Compound, System, Theory, Remark, "log10(θ) at adsorption-desorption equilibrium for the intact molecule, 250 °C, reactions ignored"
a-SiO2 in the dried state (surface concentration of free OH: 1.4/nm²) with Si sites that are strained and exposed, "HfCl4 adsorbed on a full inhibitor layer of aniline (bound by aniline → C6H6N* + H*; 1.4 per nm²), surface cell area 1.45 nm², p = 10 Pa", transition-state theory on rev-vdW-DF2//r²SCAN+rVV10, not checked against measurements; one patch of a glass that a learned potential made; the slab has a lower form; with estimated vibrations, -5.2